According to DFT (PBEsol), the (010) surface of GeSi2N4 [P21/m] (4.4 Å film) has an E_vac − E_VBM of 5.83 eV. At the DFT (LDA) level, a (100) slab of matlockite (ClFPb) (10.2 Å thin film) shows an E_vac − E_VBM of 6.59 eV. Measurements on GaAs (F-43m) find an ionisation energy of 5.5 eV (photoemission threshold). At the DFT (PBE) level, a (11-20) slab of 2H-gallium arsenide (10.2 Å thin film) shows an E_vac − E_VBM of 5.12 eV. Measurements on In2O3 (Ia-3) find an ionisation energy of 8.15 eV. According to rev-vdW-DF2, a (0001) slab of corundum-type indium oxide [R-3c, #167] (9.8 Å thin film) has an E_vac − E_VBM of 6.66 eV. According to RPBE, a (0001) slab of Li-Mg-Pb compound Li2MgPb [P6_3/mmc, #194] (4.3 Å thin film) has an E_vac − E_VBM of 2.76 eV. According to HSE06@PBE, a (110) slab of BrClCsTl [P4mm, #99] (6.9 Å thin film) has an E_vac − E_VBM of 5.84 eV. According to hybrid DFT (HSE06), a (11-20) slab of Pb3SSe4Sn2 [R3m, #160] (4.2 Å thin film) has an E_vac − E_VBM of 5.03 eV. At the revPBE+D3(BJ) level, a (11-20) slab of As2GaIn2Sb [P3m1, #156] (8.8 Å thin film) shows an E_vac − E_VBM of 4.70 eV.